Calculated properties

[r²SCAN+D4] HP-Bi2O3: net magnetization = 0.0 Bohr magnetons per atom
[DFT-r2SCAN] Ni16Pa6Si7 (Fm-3m, No. 225): ρ = 10.27 g cm⁻³, E_hull (compound itself excluded from the hull) = 55 meV/atom, cohesive energy = 5.61 eV/atom, D(EF) = 0.41 per eV per atom